DFT results

1. Tl₂PrBiS₄ (P2/m, no. 10): r2SCAN+rVV10 energy of formation -1.08 eV per atom
2. PdSb₂O₄ (P4/ncc, no. 130): r²SCAN energy of formation -1.16 eV per atom
3. Fr₃CoF₇ (Pbam, no. 55): r2SCAN+U energy of formation -2.53 eV per atom
4. CoV₃(PO₄)₄ (P1, no. 1): r2SCAN+U energy of formation -2.40 eV per atom
5. Ca2CoSn8 (P4/mmm): r²SCAN energy of formation -0.20 eV per atom
6. MnTiCl₆ (P-31m, no. 162): r2SCAN+U+rVV10 energy of formation -1.63 eV per atom
7. In₅Se (C2/m, no. 12): r²SCAN energy of formation -0.17 eV per atom
8. Sc₆ZnAl₅ (Cmmm, no. 65): r²SCAN energy of formation -0.47 eV per atom
9. Ba₄HfN₄ (P-1, no. 2): r²SCAN energy of formation -1.04 eV per atom
10. Hf₄Ni₃As₈ (P-4m2, no. 115): r²SCAN energy of formation -0.73 eV per atom
11. Cu₇Ag (P4/mmm, no. 123): r²SCAN energy of formation 0.05 eV per atom
12. CdVSbO₆ (P-31c, no. 163): r²SCAN energy of formation -1.84 eV per atom
13. Y₃VCo₈ (R3m, no. 160): r²SCAN energy of formation -0.06 eV per atom
14. Ti2Pd2Au3 (C2/m): r²SCAN energy of formation -0.53 eV per atom
15. La₂Y₃Pt₄ (P2₁/c, no. 14): r²SCAN energy of formation -1.21 eV per atom
16. C₁₅H₁₄N₄O₆ (P-1, no. 2): r2SCAN+rVV10 energy of formation -0.12 eV per atom
17. Zr2NiAl3 (R-3m): r²SCAN energy of formation -0.63 eV per atom
18. C2H3InO5 (I-42d): r2SCAN+rVV10 energy of formation -1.18 eV per atom
19. ScNiPdGa (F-43m): r²SCAN energy of formation -0.69 eV per atom
20. germanium(II) chloride (C2/c, no. 15): r2SCAN+rVV10 energy of formation -0.92 eV per atom
21. Na2PtTeO6 (P-31c): r²SCAN energy of formation -1.33 eV per atom
22. Y₃Rh₆Si₅ (Pmmn, no. 59): r²SCAN energy of formation -1.10 eV per atom
23. LiMg₃Zn (Cmcm, no. 63): r²SCAN energy of formation -0.10 eV per atom
24. Zr₂Nb (C2/m, no. 12): r²SCAN energy of formation 0.07 eV per atom